At the r²SCAN ΔSCF on r²SCAN+rVV10 geometries level, a C atom (in C2F3O2; bonded to 2 O and C) of the adsorbed product of the step OH* + CF3COOH → O2CCF3* + H2O on (101) surface of α-cristobalite SiO₂ with a single-silanol density of 4.9 nm⁻² (adsorbed at a surface density of 0.61 × 10¹⁴ per cm²) (remark: not checked against measurements; the product may have lower forms; less sure, as electrons probably drifted into a level that the hole pulls down) shows a C 1s binding energy shift relative to C bonded to 2 O and C in gas-phase CF₃COOH of -0.80 eV and a final-state contribution to the C 1s core-level shift relative to C bonded to 2 O and C in gas-phase CF₃COOH of -1.14 eV.